DFT results

cubic barium tin oxide / AMSET (r²SCAN's bands fitted to HSE06's, with spin-orbit coupling) / ratio of POP to total scattering rate for electrons in the pristine crystal at room temperature: 97 % / thermoelectric power factor (PF) anisotropy ratio, best/worst axis, with electron doping optimised for the best axis (AMSET, T = 300 K): 1.0 / maximum n-type power factor along the best axis at room temperature (AMSET): 2.9 μW/(cm K²) / σ (AMSET, n$_{e}$ = 10¹⁹ cm⁻³, T = 300 K): 326 S/cm / AMSET-calculated mobility at room temperature for an electron concentration of 10¹⁹ cm⁻³: 203 cm²/Vs